At the PBEsol on HSE06 geometries level, a vacancy of Zr in monoclinic ZrO2 (P21/c) (charge -3, spin 1/2, about C1 symmetry, nucleus: Zr with 7 O at 2.04 to 2.29 Å, 2.06 Å from the atom with the most spin) (remark: this charge is never the stable one; the sign means little, as η is near 1) shows a ⁹¹Zr quadrupole coupling constant CQ of 25.1 MHz.